We ran r2SCAN on V_O in a-In-Sn-O (In:Sn = 1:1) (mean over sites, Fermi level at the conduction band minimum, against ½O2) (remark: a learned potential made the glass; not checked against measurements; some of its traps are shallow in r2SCAN, and may ionise in a larger cell) and found that its ΔEf (charge 0) is 3.19 eV.
When interstitial H near the interfaces of the Hf0.5Zr0.5O2/SiO2/Si(001) structure (3.1 Å into the amorphous Hf0.5Zr0.5O2 from interface 2, the first interface of SiO2 with Hf0.5Zr0.5O2, bonded to 1 O at charge +1, bonded to 2 Hf + 1 Zr at charge -1, Fermi level at the VBM of Si, against H2 molecules) is calculated with HISS (remark: one site in one model; the H stays a proton, with its electrons on the stack's own atoms; not checked against measurements), the ΔEf, charge state 0 is 0.69 eV.
When BH2 adsorbed on Ir(111) precovered with 1.9 hfac per nm² (1.61 nm² cell, hfac: hexafluoroacetylacetonate) is calculated with rev-vdW-DF2 (remark: this method missed its lab check on clean surfaces), the ΔEf [BH3(g)/H2(g) reference] is -2.19 eV.
When CHCHC on Ni-terminated δ-Ni2Si(100) (b < a < c setting) with 15.3 Si nm⁻² preadsorbed (1.05 nm² of surface per periodic cell) is calculated with rev-vdW-DF2 (remark: this method missed its lab check on clean surfaces), the ΔEf [CH4(g)/H2(g) reference] is 3.57 eV and the change in E_ads with respect to the pristine surface (positive = less strongly bound) is -0.08 eV.
When (O2)_i in low-density a-InGaZnO4 (ρ = 4.75 g cm⁻³) (mean over positions adjacent to cavities, electron chemical potential at the CBM, measured from O2 gas) is calculated with HISS (remark: a learned potential made the glass; not checked against measurements, and a related check on crystals missed; without dispersion), the ΔEf (charge 0) is -0.03 eV, the ΔEf (charge -1) is -0.94 eV and the ΔEf (charge -2) is -1.22 eV.
We ran rev-vdW-DF2 on NH on the Al/Cu-terminated η2-CuAl(001) surface, with a the longest and b the shortest cell axis (remark: this method missed its lab check) and found that its ΔEf [NH3(g)/H2(g) reference] is -0.33 eV.
We ran HISS on interstitial H near the a-La2O3/a-SiO2 interface (site in a-SiO2 at 2.4 Å from interface no. 1, bound to 1 O in the +1 state and to 1 Si in the -1 state, Fermi energy at the a-La2O3 valence band edge, vs. H2 molecules) (remark: one site in one model; not checked against measurements) and found that its ΔEf, charge state +1 is -1.85 eV and its ΔEf, charge state 0 is 2.30 eV.
We ran optB88-vdW//rev-vdW-DF2 on the SiH2CH3/CoSi(100) adsorption system (Co/Si-terminated, 3.4 CO/nm² preadsorbed) (1.17 nm² of surface per periodic cell) (remark: the same calculation in rev-vdW-DF2 missed its lab check on clean surfaces) and found that its formation energy w.r.t. CH4(g) + SiH4(g) + H2(g) is -1.00 eV and its change in E_ads with respect to the pristine surface (positive = less strongly bound) is -0.15 eV.
We ran r2SCAN+rVV10//rev-vdW-DF2 on atomic H adsorbed on Si-terminated CoSi2(111) precovered with 1.3 iPr-amd per nm² (1.49 nm² cell, iPr-amd: N,N'-diisopropylacetamidinate) (remark: the same calculation in rev-vdW-DF2 missed its lab check on clean surfaces) and found that its formation energy w.r.t. H2 gas is -0.50 eV.
We ran r2SCAN on N vacancy in the vicinity of the a-Si3N4/a-Al2O3 interface (a-Si3N4, 3.1 Å from interface 2, 3-Si-bonded site, EF at a-Si3N4 VBM, chemical potential from the N2 molecule) (remark: one site in one model; not converged with the cell's size; not checked against measurements) and found that its ΔEf, charge state +1 is 1.76 eV.
We ran r2SCAN on an N vacancy near the interface of Al2SiO5 on GaN(0001) (0.8 Å into the GaN from interface 2, the N face, (000-1), of GaN against Al2SiO5, at a site bonded to 3 Ga + 1 Si, Fermi level at the VBM of GaN, against N2 molecules) (remark: one site in one model; includes a wider rearrangement of the stack; not checked against measurements) and found that its ΔEf, charge state +3 is 0.28 eV, its ΔEf, charge state +2 is 0.47 eV, its ΔEf, charge state +1 is 0.63 eV and its ΔEf, charge state 0 is 3.43 eV.
We ran RPBE//rev-vdW-DF2 on CH3CHI on Cp-precovered Ru(0001) (1.9 Cp/nm²) (1.59 nm² of surface per periodic cell) (remark: the same calculation in rev-vdW-DF2 missed its lab check on clean surfaces; an adsorbed state may be short-lived) and found that its formation energy w.r.t. CH4(g) + HI(g) + H2(g) is 3.49 eV.
We ran r2SCAN on P on Si's site near the interface of SiO2 on Si(001) (model 3) (1.5 Å into the amorphous SiO2 from interface 2, at a site bonded to 4 O, Fermi level at the VBM of Si, against black P and Si) (remark: one site in one model; not checked against measurements) and found that its ΔEf, charge state +1 is 3.26 eV.
We ran RPBE//rev-vdW-DF2 on SiHCl2 on the Si-terminated (10-12) surface of TaSi2 precovered with 6.5 I/nm² (1.53 nm² of surface per periodic cell) (remark: the same calculation in rev-vdW-DF2 missed its lab check on clean surfaces; the surface itself rearranges; the layer rearranges into a higher form than its reference, and a lower one may exist; an adsorbed state may be short-lived; the search may have missed a lower arrangement of the layer) and found that its formation energy w.r.t. HCl(g) + SiH4(g) + H2(g) is 0.20 eV and its change in E_ads with respect to the pristine surface (positive = less strongly bound) is 1.72 eV.
When interstitial oxygen near the interface between HfO2 and Si(001) (0.9 Å into the Si from interface 2, the lower (001) face of Si against HfO2, bonded to 2 Si at charge 0, bonded to 2 Si at charge -2, Fermi level at the VBM of Si, against O2 molecules) is calculated with r2SCAN (remark: one site in one model; its rebonding leaves an atom further out short of a bond; not checked against measurements), the ΔEf, charge state -1 is -0.50 eV.
We ran HSE06 on O vacancy in the vicinity of the a-SiO2/a-ZrO2 interface (a-ZrO2, 5.7 Å from interface 2, 3-Zr-bonded site, EF at a-ZrO2 VBM, chemical potential from the O2 molecule) (remark: one site in one model; not checked against measurements) and found that its ΔEf, charge state +1 is 2.75 eV, its ΔEf, charge state 0 is 6.27 eV, its ΔEf, charge state -1 is 10.93 eV and its ΔEf, charge state -2 is 15.70 eV.
When the molecular O2 interstitial defect in amorphous GaZnO (Ga/Zn = 1/1) (located by a void, where at net charge 0 it sits as triplet molecular O2, one end forming a 2.33 Å Zn–O bond and the other O free of metal bonds, electron chemical potential at the CBM, referred to gaseous O2) is calculated with DD-PBE0 (remark: a learned potential made the glass; not checked against measurements, and a related check on crystals missed; without dispersion; one site in one model; includes a lasting rearrangement of the glass), the ΔEf (charge -2) is -2.57 eV.
When interstitial C near the interface of SiO2 on 4H-SiC(1-100) (0.9 Å into the 4H-SiC from interface 1, bonded to 3 C at charge +2, bonded to 3 C + 1 Si at charge -2, Fermi level at the VBM of 4H-SiC, against graphite) is calculated with HISS (remark: one site in one model; includes a wider rearrangement of the stack; not checked against measurements), the ΔEf, charge state +2 is 0.93 eV.
When C2H5 adsorbed on Mo(110) precovered with 1.7 C6H6 per nm² (1.75 nm² cell) is calculated with optB88-vdW//rev-vdW-DF2 (remark: the same calculation in rev-vdW-DF2 missed its lab check on clean surfaces), the ΔEf [CH4(g)/H2(g) reference] is 0.62 eV.
We ran HSE06 on V_As near the interface of coherently strained Al0.25Ga0.75As on GaAs(001) (2.1 Å into the Al0.25Ga0.75As from interface 1, at a site bonded to 1 Al + 3 Ga, Fermi level at the VBM of GaAs, against grey As) (remark: one site in one model; not checked against measurements) and found that its ΔEf, charge state +3 is 3.42 eV, its ΔEf, charge state +2 is 3.45 eV, its ΔEf, charge state +1 is 3.15 eV and its ΔEf, charge state 0 is 3.83 eV.
When COH on Rh(100) is calculated with optB88-vdW//rev-vdW-DF2 (remark: the same calculation in rev-vdW-DF2 missed its lab check), the formation energy w.r.t. CH4(g) + H2O(g) + H2(g) is 0.82 eV.
We ran r2SCAN on substitutional N on the O site near the interface of Al2O3 on Al0.25Ga0.75N(0001) (1.1 Å into the amorphous Al2O3 from interface 2, the N face, (000-1), of Al0.25Ga0.75N against Al2O3, at a site bonded to 3 Al, Fermi level at the VBM of Al0.25Ga0.75N, against N2 molecules and O2 molecules) (remark: one site in one model; not checked against measurements) and found that its ΔEf, charge state +1 is 4.54 eV, its ΔEf, charge state 0 is 4.70 eV and its ΔEf, charge state -1 is 6.35 eV.
We ran r2SCAN on interstitial O near the a-HfO2/a-Al2O3 interface (depth 1.7 Å in amorphous Al2O3 measured from interface 1, bonds to 2 Al and 1 Hf in the +2 charge state and to 3 Al in the -2 state, Fermi energy at the VBM of a-HfO2, referenced to molecular O2) (remark: one site in one model; the defect moves or rebonds away from this site; not checked against measurements) and found that its ΔEf, charge state +2 is 0.22 eV.
We ran optB88-vdW//rev-vdW-DF2 on the SiH3SiH2/NiSi(111) adsorption system (Ni/Si-terminated, 1.7 CH2CHCH2/nm² preadsorbed) (1.16 nm² of surface per periodic cell) (remark: the same calculation in rev-vdW-DF2 missed its lab check on clean surfaces) and found that its ΔEf [SiH4(g)/H2(g) reference] is -0.93 eV and its change in E_ads with respect to the pristine surface (positive = less strongly bound) is 0.08 eV.
We ran HISS on an O vacancy near an interface of the ZrO2/SiO2/Si(001) stack (0.1 Å into the amorphous SiO2 from interface 3, the second interface of SiO2 with ZrO2, at a site bonded to 3 Zr, Fermi level at the VBM of Si, against O2 molecules) (remark: one site in one model; not checked against measurements) and found that its ΔEf, charge state +1 is 5.48 eV and its ΔEf, charge state 0 is 6.09 eV.
We ran HSE06 on interstitial hydrogen in amorphous indium titanium oxide (In:Ti = 5:1) (mean over sites, Fermi level at the conduction band minimum, against ½H2) (remark: a learned potential made the glass; not checked against measurements; single trapped electrons weren't searched, and may be lower in hybrids; some of its traps are shallow in r2SCAN, and may ionise in a larger cell) and found that its ΔEf (charge -1) is 0.42 eV.
We ran RPBE//rev-vdW-DF2 on SiCl3 on the Si-terminated (110) surface of Mo3Si precovered with 11.8 N/nm² (1.35 nm² of surface per periodic cell) (remark: the same calculation in rev-vdW-DF2 missed its lab check on clean surfaces; the surface itself rearranges; the layer rearranges into a lower form than its reference; may include a further rebuilding of the surface) and found that its formation energy w.r.t. HCl(g) + SiH4(g) + H2(g) is -2.38 eV and its change in E_ads with respect to the pristine surface (positive = less strongly bound) is 0.18 eV.
We ran HISS on the Sb_Si point defect near the interface of SiO2 on Si3N4 (1.3 Å into the amorphous SiO2 from interface 2, at a site bonded to 1 N + 3 O, Fermi level at the VBM of amorphous Si3N4, against rhombohedral Sb and Si) (remark: one site in one model; not checked against measurements) and found that its ΔEf, charge state +1 is 4.98 eV, its ΔEf, charge state 0 is 5.72 eV and its ΔEf, charge state -1 is 7.23 eV.
We ran HISS on the Al_Si defect near the interface of SiO2 with the polar faces of Al0.25Ga0.75N (5.9 Å into the amorphous SiO2 from interface 1, the metal face, (0001), of Al0.25Ga0.75N against SiO2, at a site bonded to 4 O, Fermi level at the VBM of Al0.25Ga0.75N, against fcc Al and Si) (remark: one site in one model; a hybrid's energy for a metal is a doubtful reference; not checked against measurements) and found that its ΔEf, charge state +1 is 2.35 eV, its ΔEf, charge state 0 is 2.93 eV and its ΔEf, charge state -1 is 3.89 eV.
When interstitial O in non-crystalline In2O3 (mean over sites, Fermi level at the conduction band minimum, against ½O2) is calculated with HISS (remark: a learned potential made the glass; not checked against measurements, and a related check on crystals missed), the ΔEf (charge -2) is -1.23 eV.
When CH3N(CH3)CH2CHNCH2 adsorbed on Al-terminated NiAl(100) is calculated with optB88-vdW//rev-vdW-DF2 (remark: the same calculation in rev-vdW-DF2 missed its lab check), the formation energy w.r.t. CH4(g) + NH3(g) + H2(g) is 2.88 eV.
When Si on Al's site near the interface of Al2O3 on Si(001) (1.6 Å into the amorphous Al2O3 from interface 2, the lower (001) face of Si against Al2O3, at a site bonded to 4 O, Fermi level at the VBM of Si, against Si and fcc Al) is calculated with HISS (remark: one site in one model; a hybrid's energy for a metal is a doubtful reference; not checked against measurements), the ΔEf, charge state +1 is 0.32 eV and the ΔEf, charge state -1 is 4.04 eV.